F3Na4O2Sc (R-3m) | r2SCAN meta-GGA | net magnetization 0.0 μB/atom
Sc2Ir (Fddd) | DFT (PBE) | net magnetization 0.0 μB/atom
Rb2CuMnF6 (I4/mmm) | r2SCAN+U | net magnetization 0.4 μB/atom
Rb2KFeF5 (P-421m) | r2SCAN+U | net magnetization 0.0 μB/atom
Co15Cu2Th2 (R-3m) | DFT (PBE) | net magnetization 1.1 μB/atom
CuFe7O12 (C2) | r2SCAN+U | net magnetization 0.3 μB/atom
Zr3Ni2CuGa3 (P-62m) | r2SCAN meta-GGA | net magnetization 0.0 μB/atom
AgAsO6Te (Imma) | r2SCAN meta-GGA | net magnetization 0.0 μB/atom
RbKAgF6 (Cm) | r2SCAN meta-GGA | net magnetization 0.0 μB/atom
F4Tl2Zn (I4/mmm) | HSE06 hybrid DFT | net magnetization 0.0 μB/atom
CsGaTe3Zn (C222_1) | r2SCAN meta-GGA | net magnetization 0.0 μB/atom
Li2PbYb (Fm-3m) | r2SCAN meta-GGA | net magnetization 0.0 μB/atom
Cs3I6La (P4_2/m) | r2SCAN+rVV10 | net magnetization 0.0 μB/atom
La2CrVO6 (C2/m) | r2SCAN+U (remark: the magnetic order is undecided) | net magnetization 0.1 μB/atom
BiLuTi (I4/mmm) | r2SCAN meta-GGA | net magnetization 0.0 μB/atom
HfPd2Cd (Fm-3m) | r2SCAN meta-GGA | net magnetization 0.0 μB/atom
AlCaPd6 (P4/mmm) | r2SCAN meta-GGA | net magnetization 0.0 μB/atom
In4Ir (I4/mmm) | r2SCAN meta-GGA | net magnetization 0.0 μB/atom
Ba2CeO6Ti (Fm-3m) | r2SCAN meta-GGA | net magnetization 0.0 μB/atom
In2Mg2Se5 (P1) | r2SCAN+rVV10 | net magnetization 0.0 μB/atom
HgSiTe4Tl2 (I-42m) | HSEsol | net magnetization 0.0 μB/atom
CCl2La2 (R-3m) | r2SCAN+D4 | net magnetization 0.0 μB/atom
Be2CsKO8V2 (P-3m1) | r2SCAN+rVV10 | net magnetization 0.0 μB/atom
Au4Pd3Tb (P4_222) | r2SCAN meta-GGA (remark: 4f moments left out) | net magnetization 0.0 μB/atom